orthorhombic Co2N in Pnnm
functional: r²SCAN
mean phonon frequency: 295 cm^-1
Debye temperature θ_D from the average phonon frequency: 567 K
largest phonon band gap: 91 cm^-1
ZPE: 54.9 meV atom⁻¹
specific heat at constant volume at 298 K: 0.467 kJ/(kg K)

trigonal Ag2GaAlO4 in P-3m1, holes
functional: HSE06 + SOC
thermoelectric power at 600 K and a carrier density of 1e+18 cm⁻³: 834 uV/K
thermoelectric power at 600 K and a carrier density of 1e+19 cm⁻³: 636 uV/K
thermoelectric power at 600 K and a carrier density of 1e+20 cm⁻³: 438 uV/K
thermoelectric power at 600 K and a carrier density of 1e+21 cm⁻³: 239 uV/K